Simulation summary

Crystal  Symmetry  Case  Method  Result
famatinite-type Cu$_3$AsSe$_4$  -  +1% biaxial strain in the (110) plane  MACE-MPA-0 (machine-learned potential)  atomic volume 22.5 Å³ per atom
Ag3LaAs2  P-3m1  -  DFT (r2SCAN)  median optical transition energy E$_{med}$ 2.127 eV
Ag1 Hf4 Pt3  Pm, No. 6  -  rMS-RPBEl  atomic volume 18.7 Å³ per atom
Bi1 Cs1 Na2  R-3m, No. 166  -  rMGGAC  calculated energy band gap 0.91 eV